DFT results

With PBEsol, we obtain for the band of the bend of OH bonded to Si (the higher in wavenumber of 2 such; one mode per cell) at the reacting site before the step O-Ru(C5H5)* + H2O → O-Ru(OH)* + CpH (earlier: RuCp2 binds at O-H and loses Cp as CpH) on hydroxylated α-cristobalite SiO₂(101) (single silanols, 4.9 OH/nm²) (cell area 1.6 nm²) (remark: not checked against measurements; rough, from few k-points) a sum of the two in-plane components of the infrared intensity per cell of 98 km/mol.